Calculated properties

## amorphous multicomponent oxide with In, Ga and Zn cations in a mole ratio of 5:1:3, H atom (neighbours Ga at 1.61 Å (which has 4 O), Zn at 1.78 Å (3 O); nearest O at 2.26 and 2.57 Å) at an O vacancy with one H 3.8 Å away (charge -1; as H on metal; the missing O was bonded to 1 Ga and 2 Zn; the metals nearest to the vacant site are In at 1.6 Å, In at 1.8 Å, Zn at 1.9 Å, Zn at 3.5 Å and In at 3.6 Å)
LAK on r2SCAN geometries results
remark: such values missed their lab check, which had only other elements; a learned potential made the glass; it may ionize in a larger cell; metals trap two of the electrons, and in HSE06 such forms are almost never as stable as charge +1
²H quadrupole coupling C_Q (eQV_zz/h): 0.083 MHz
electric-field-gradient (EFG) asymmetry η: 0.25